Simulation summary

* double perovskite Ca₂O₆SbSc, antisite scandium on the calcium sublattice: DD-RSH-CAM (+/-) transition level above the valence band 6.04 eV, (+/-) transition level below the conduction band 1.45 eV